Calculated properties

We ran r2SCAN on the boron-oxygen pair (B$_\text{Si}$–O$_\text{i}$) in 4H-silicon carbide (4H polytype, charge -1, Cs symmetry, atom: the defect's B, with 1 O and 3 C as neighbours) and found that its largest principal self-force constant with all other atoms frozen is 32.6 eV/Å², its self-force constant along the middle principal axis with the rest of the lattice frozen is 16.4 eV/Å² and its minimum principal value of the onsite force-constant tensor Φ$_{ii}$ (all other atoms clamped) is 16.2 eV/Å².